{"compound": "clean surface of InGaZnO4 in the amorphous phase", "system": "F atom (bonded to Mo; one of 4 alike) of intact adsorbed MoF6, coverage 0.86 × 10¹⁴ cm⁻²", "method": "HSE06 ΔSCF on r2SCAN+rVV10 geometries", "remark": "not checked against measurements; one small patch, and a learned potential made the glass; partly dissociated, with a bond stretched by over 18%; a bond of the surface opens; less sure, as electrons probably drifted into a level that the hole pulls down", "F 1s BE shift (reference: F attached to Mo in MoF6 vapor) [eV]": -1.99}
{"compound": "GaN", "system": "fluorine–boron complex (F_{N}–B_{Ga}), charge +2, atom: F with 3 Ga at 2.08 to 2.13 Å, part of the defect", "method": "PBEsol ΔSCF on r2SCAN geometries", "remark": "such values missed their lab check, which had only other elements", "ΔE_B(F 1s) relative to F_N (q = +2) [eV]": -0.24}
{"compound": "α-cristobalite SiO2(101) with 4.9 single silanols per nm²", "system": "F atom (bonded to Ta; F-Ta 1.84 Å) of intact adsorbed TaF5, coverage 0.61 per nm²", "method": "HSE06 ΔSCF on r2SCAN+rVV10 geometries", "remark": "not checked against measurements", "F 1s binding energy shift vs. Ta-bonded F in gaseous TaF5 (F–Ta bond length 1.84 Å) [eV]": -1.16}
{"compound": "NH2- and NH-covered beta-phase Si3N4(0001) (6.0 and 6.0 per nm², respectively)", "system": "F atom (in ClF, which has no bond to the surface; bonded to Cl; accepting an H bond from N) of reacted ClF3 (split into ClF2 (with no bond to the surface) and F (on N)), coverage 0.67 × 10¹⁴ cm⁻²", "method": "PBEsol ΔSCF on r2SCAN+rVV10 geometries", "remark": "not checked against measurements; other products may be lower; less sure, as electrons probably drifted into a level that the hole pulls down", "F 1s core-electron binding energy (CEBE) shift referenced to the mean CEBE of the inequivalent F atoms attached to Cl in an isolated ClF3 molecule [eV]": -4.68}
{"compound": "hydroxylated m-HfO2(-111) with terminal and bridging OH coverages of 2.3 and 2.3 nm⁻²", "system": "F atom (bonded to C; F-C 1.36 Å; one of 4 alike) of intact adsorbed hexafluorobutadiene, coverage 0.76 × 10¹⁴ cm⁻²", "method": "PBEsol ΔSCF on r2SCAN+rVV10 geometries", "remark": "not checked against measurements; a bond of the surface opens", "F 1s binding energy shift vs. C-bonded F in gaseous C4F6 (F–C bond length 1.35 Å) [eV]": -2.06}
{"compound": "bare, unpassivated (110) RuAl", "system": "F atom (bonded to Al and 2 Ru of the surface) of reacted SF4 (split into FS (on Ru), F (on Al) and 2 × F (on Al and Ru)), coverage 1.00 × 10¹⁴ cm⁻²", "method": "RPBE ΔSCF on r2SCAN+rVV10 geometries", "remark": "not checked against measurements; other products may be lower", "F 1s CLS w.r.t. site-averaged S-bound F in SF4(g) (adsorbate-free surface WF added) [eV]": -4.95}
{"compound": "bare (111)-oriented rhodium surface", "system": "F atom (bonded to 3 Rh of the surface) of reacted SF6 (split into F3S (on Rh) and 3 × F (on Rh)), coverage 1.01 × 10¹⁴ cm⁻²", "method": "PBEsol ΔSCF on r2SCAN+rVV10 geometries", "remark": "not checked against measurements; other products may be lower", "F 1s core-electron binding energy shift (ΔCEBE) relative to F bound to S in an isolated SF6 molecule once the adsorbate-free substrate's work function is added [eV]": -6.67}
{"compound": "HfZrO4", "space_group": "#7", "system": "silicon–fluorine complex (Si_{Hf}–F_{O}), polar orthorhombic phase, Hf and Zr in alternate (001) planes, charge -1, on the O site with 2 Hf at 2.13 to 2.25 Å and 2 Zr at 2.13 to 2.26 Å, atom: F with 1 Hf at 2.10 Å, 2 Zr at 2.17 to 2.35 Å and 3 O at 2.43 to 2.51 Å, part of the defect", "method": "r2SCAN ΔSCF", "remark": "such values missed their lab check, which had only other elements", "ΔE_B(F 1s) relative to F_O (q = +1) [eV]": -0.83, "initial-state term of ΔE_B(F 1s) (reference: F on the O site, defect charge +1) [eV]": -0.70, "final-state contribution to the F 1s core-level shift relative to F on the O site in charge state +1 [eV]": -0.13}
{"compound": "bare Ru(0001)", "system": "F atom (in F5W; bonded to W, and to Ru of the surface; F-W 1.97 Å, F-surface Ru 2.21 Å; one of 2 alike) of the adsorbed product of the step WF6 → WF5* + F*, coverage 0.99 per nm²", "method": "RPBE ΔSCF on r2SCAN+rVV10 geometries", "remark": "not checked against measurements; the product may have lower forms", "F 1s core-electron binding energy shift (ΔCEBE) relative to F bound to W in an isolated WF6 molecule once the adsorbate-free substrate's work function is added [eV]": -3.88}
{"compound": "β-Ga2O3", "system": "fluorine–aluminum complex (F_{O}–Al_{Ga}), charge +1, on the Ga site with 6 O at 1.94 to 2.07 Å and the O site with 3 Ga at 1.84 to 1.94 Å, atom: F with 2 Ga at 1.95 to 2.25 Å and 1 Al at 2.02 Å, part of the defect", "method": "r2SCAN ΔSCF", "remark": "such values missed their lab check, which had only other elements", "ΔE_B(F 1s) relative to F_O (q = +1) [eV]": 0.24, "initial-state term of ΔE_B(F 1s) (reference: F on the O site, defect charge +1) [eV]": 0.09, "final-state contribution to the F 1s core-level shift relative to F on the O site in charge state +1 [eV]": 0.15}
{"compound": "Ir(111)-(2×2) with 0.25 ML of O in fcc sites", "system": "F atom (bonded to Ir of the surface) of reacted hexafluorobutadiene (split into F (on Ir) and C4F5 (on Ir and O)), coverage 0.98 × 10¹⁴ cm⁻²", "method": "RPBE ΔSCF on r2SCAN+rVV10 geometries", "remark": "not checked against measurements; other products may be lower", "F 1s binding energy shift relative to F bonded to C in gas-phase C4F6 (1.31 Å from its heavy neighbor), with the adsorbate-free surface's work function added [eV]": -6.93}
{"compound": "bare, unpassivated (100) TiN", "system": "F atom (in C4F6; bonded to C; F-C 1.30 Å; one of 2 alike) of reacted octafluorocyclobutane (split into C4F6 (on Ti) and 2 × F (on Ti)), coverage 0.86 × 10¹⁴ cm⁻²", "method": "PBEsol ΔSCF on r2SCAN+rVV10 geometries", "remark": "not checked against measurements; other products may be lower; a charge-transfer final state, so the main line may lie higher", "F 1s core-electron binding energy shift (ΔCEBE) relative to F bound to C in an isolated C4F8 molecule once the adsorbate-free substrate's work function is added [eV]": -2.70}
{"compound": "Al2O3(0001) (α phase, clean surface)", "system": "F atom (bonded to B; one of 2 alike) of intact adsorbed BF3, coverage 0.73 × 10¹⁴ cm⁻²", "method": "HSE06 ΔSCF on r2SCAN+rVV10 geometries", "remark": "not checked against measurements; partly dissociated, with a bond stretched by over 18%", "F 1s BE shift (reference: F attached to B in BF3 vapor) [eV]": -3.52}
{"compound": "bare W(110)", "system": "F atom (bonded to Hf, and to W of the surface; one of 3 alike) of intact adsorbed HfF4, coverage 0.88 per nm²", "method": "RPBE ΔSCF on r2SCAN+rVV10 geometries", "remark": "not checked against measurements", "F 1s core-electron binding energy shift (ΔCEBE) relative to F bound to Hf in an isolated HfF4 molecule once the adsorbate-free substrate's work function is added [eV]": -2.94}
{"compound": "Si(100)-(2×1) with two Cl atoms per dimer, one at each end", "system": "F atom (bonded to Si of the surface; 1.4 Å below the adsorbate-free surface's top heavy atom) of reacted XeF2 (split into Xe (with no bond to the surface) and 2 × F (on Si)), coverage 0.85 × 10¹⁴ cm⁻²", "method": "r2SCAN ΔSCF on r2SCAN+rVV10 geometries", "remark": "not checked against measurements; other products may be lower", "F 1s BE shift (reference: F attached to Xe in XeF2 vapor) [eV]": 0.26, "F 1s binding-energy shift excluding final-state relaxation, relative to F bound to Xe in gaseous XeF2 [eV]": 1.67, "electronic relaxation part of the fluorine 1s XPS shift, referenced to F attached to Xe in XeF2 vapour [eV]": -1.41}
{"compound": "bare m-ZrO2(-111) surface", "system": "F atom (bonded to 2 Zr of the surface) of reacted NF3 (split into NO (with O from the slab, with no bond to the surface) and 3 × F (on Zr)), coverage 0.75 × 10¹⁴ cm⁻²", "method": "HSE06 ΔSCF on r2SCAN+rVV10 geometries", "remark": "not checked against measurements; other products may be lower", "F 1s BE shift (reference: F attached to N in NF3 vapor) [eV]": -4.74}
{"compound": "Mo(110), with half a layer of O in threefold hollows (2×1)", "system": "F atom (bonded to B, and to Mo of the surface) of intact adsorbed BF3, coverage 0.89 per nm²", "method": "RPBE ΔSCF on r2SCAN+rVV10 geometries", "remark": "not checked against measurements", "F 1s core-electron binding energy shift (ΔCEBE) relative to F bound to B in an isolated BF3 molecule once the adsorbate-free substrate's work function is added [eV]": -4.33}
{"compound": "bare CoSi2(111) slab whose topmost trilayer is Si–Co–Si", "system": "F atom (bonded to Si of the surface; one of 2 alike) of reacted F2 (split into 2 × F (on Si)), coverage 0.91 × 10¹⁴ cm⁻²", "method": "RPBE ΔSCF on r2SCAN+rVV10 geometries", "remark": "not checked against measurements; other products may be lower", "F 1s core-electron binding energy shift (ΔCEBE) from F-bound F in F2 vapor, vacuum-referenced by adding the adsorbate-free surface's work function [eV]": -6.85}
{"compound": "4H-SiC", "space_group": "#186", "system": "fluorine–nitrogen complex (F_{i}–N_{C}), 4H polytype, charge 0, on the C site with 4 Si at 1.89 Å, atom: F with 3 Si at 1.80 to 1.98 Å, 1 N at 2.21 Å and 4 C at 2.26 to 2.29 Å, part of the defect", "method": "PBEsol ΔSCF on r2SCAN geometries", "remark": "such values missed their lab check, which had only other elements", "ΔE_B(F 1s) relative to F_C (q = +1) [eV]": -1.57}
{"compound": "pristine (010) facet of Pnma NiSi (smallest lattice constant b)", "system": "F atom (bonded to Mo, and to Ni of the surface) of intact adsorbed MoF6, coverage 0.89 × 10¹⁴ cm⁻²", "method": "PBEsol ΔSCF on r2SCAN+rVV10 geometries", "remark": "not checked against measurements; the thin slab distorts; the surface is metastable, as it has a lower form; partly dissociated, with a bond stretched by over 18%; at best metastable, as a reacted form is lower", "F 1s core-electron binding energy shift (ΔCEBE) relative to F bound to Mo in an isolated MoF6 molecule once the adsorbate-free substrate's work function is added [eV]": -3.92}
{"compound": "clean, distorted cubic TaN(100) surface", "system": "F atom (bonded to Ta of the surface) of reacted HF (split into F (on Ta) and H (on Ta)), coverage 0.65 × 10¹⁴ cm⁻²", "method": "RPBE ΔSCF on r2SCAN+rVV10 geometries", "remark": "not checked against measurements; the thin slab distorts; the surface is metastable, as it has a lower form; the slab is probably too thin, so it may be 0.4 eV off; other products may be lower", "F 1s core-electron binding energy shift (ΔCEBE) relative to F bound to H in an isolated HF molecule once the adsorbate-free substrate's work function is added [eV]": -6.87}
{"compound": "cubic In2O3", "system": "vacancy–fluorine complex (V_{In}–F_{O}), charge -2, on the In site with 6 O at 2.18 Å, atom: F with 3 In at 2.15 to 2.35 Å and 2 O at 2.71 Å, part of the defect", "method": "PBEsol ΔSCF on r2SCAN geometries", "remark": "such values missed their lab check, which had only other elements", "ΔE_B(F 1s) relative to F_O (q = +1) [eV]": -1.46}
{"compound": "bare, unpassivated (110) NiAl", "system": "F atom (bonded to Ti, and to Al of the surface; one of 3 alike) of intact adsorbed TiF4, coverage 1.08 × 10¹⁴ cm⁻²", "method": "RPBE ΔSCF on r2SCAN+rVV10 geometries", "remark": "not checked against measurements", "F 1s core-electron binding energy shift (ΔCEBE) relative to F bound to Ti in an isolated TiF4 molecule once the adsorbate-free substrate's work function is added [eV]": -2.95}
{"compound": "clean C54 TiSi2(001) surface", "system": "F atom (bonded to C; one of 2 alike) of intact adsorbed CHF3, coverage 0.64 × 10¹⁴ cm⁻²", "method": "r2SCAN ΔSCF on r2SCAN+rVV10 geometries", "remark": "not checked against measurements; the thin slab distorts; the surface is metastable, as it has a lower form", "F 1s core-electron binding energy shift (ΔCEBE) relative to F bound to C in an isolated CHF3 molecule once the adsorbate-free substrate's work function is added [eV]": -1.22, "initial-state contribution to the F 1s core-level shift relative to F bonded to C in gas-phase CHF3, with the work function of the adsorbate-free surface added [eV]": 0.68, "F 1s final-state shift (screening part only) vs. C-bonded F in CHF3(g), after adding the adsorbate-free surface work function [eV]": -1.90}
{"compound": "Ge", "system": "fluorine–tin complex (F_{i}–Sn_{Ge}), at the measured lattice, charge -1, atom: F with 1 Sn at 2.33 Å and 9 Ge at 2.47 to 2.94 Å, part of the defect", "method": "HSE06 ΔSCF on r2SCAN geometries", "remark": "such values missed their lab check, which had only other elements; one k-point can split like atoms by about 0.3 eV", "F 1s BE shift referenced to the F_i defect with charge -1 [eV]": 0.18}
{"compound": "bare, unpassivated (10-10) AlN", "system": "F atom (bonded to W; F-W 1.82 Å; one of 2 alike) of intact adsorbed WF6, coverage 1.08 × 10¹⁴ cm⁻²", "method": "PBEsol ΔSCF on r2SCAN+rVV10 geometries", "remark": "not checked against measurements; partly dissociated, with a bond stretched by over 18%; at best metastable, as a reacted form is lower; less sure, as electrons probably drifted into a level that the hole pulls down", "F 1s BE shift (reference: F attached to W in WF6 vapor) [eV]": -2.34}
{"compound": "bare (0001)-oriented cobalt surface", "system": "F atom (in F5Mo; bonded to Mo, and to Co of the surface; F-Mo 2.04 Å, F-surface Co 2.02 Å; one of 2 alike) of reacted MoF6 (split into F5Mo (on Co) and F (on Co)), coverage 1.19 × 10¹⁴ cm⁻²", "method": "PBEsol ΔSCF on r2SCAN+rVV10 geometries", "remark": "not checked against measurements; other products may be lower", "F 1s core-electron binding energy shift (ΔCEBE) relative to F bound to Mo in an isolated MoF6 molecule once the adsorbate-free substrate's work function is added [eV]": -4.28}